First-principles data

ωB97M-V/SMD//B3LYP-D4 run on first transition state in the aqueous cleavage of the Si-N bond of Si(NHSiH3)2(OH)-NHSiH3 (a cluster model of silicon nitride) by HF with acetic acid, 3 further explicit waters, etchant at 1 mol/L, its parts already together, associative path; at this point: Si-F forms finished: Si–N(leaving group) Wiberg bond index = 0.55, partial charge on the central Si from IAO population analysis = 1.80 e, IAO partial charge of the leaving nitrogen atom = -0.96 e, Si-F Wiberg bond order (forming bond) = 0.12
ωB97M-V/SMD//B3LYP-D4 run on third intermediate in the aqueous cleavage of the Si-N bond of SiF3-NHSi(OH)3 (a cluster model of silicon nitride) by HF with H3O⁺, 3 further explicit waters, etchant at 1 mol/L, its parts already together, associative path; at this point: adduct finished: Si–N(leaving group) Wiberg bond index = 0.44, partial charge on the central Si from IAO population analysis = 1.98 e, IAO partial charge of the leaving nitrogen atom = -0.97 e, WBI(Si–O, new bond) = 0.41
ωB97M-V/SMD//B3LYP-D4 run on the third intermediate in the aqueous cleavage of the Si-N bond of Si(NH2)2(OH)-NHSiH3 (a cluster model of silicon nitride) by HF2⁻, 3 further explicit waters, etchant at 1 mol/L, associative path; at this point: adduct finished: Si–N(leaving group) Wiberg bond index = 0.41, partial charge on the central Si from IAO population analysis = 1.80 e, IAO partial charge of the leaving nitrogen atom = -0.96 e, WBI(Si–F, new bond) = 0.49
ωB97M-V/SMD//B3LYP-D4 run on second intermediate in the aqueous cleavage of the Si-N bond of Si(OH)3-NH2 (a cluster model of silicon nitride) by water (helped by ethylenediamine), 3 further explicit waters, etchant at 1 mol/L, associative path; at this point: adduct finished: Si–N(leaving group) Wiberg bond index = 0.39, partial charge on the central Si from IAO population analysis = 1.84 e, IAO partial charge of the leaving nitrogen atom = -0.76 e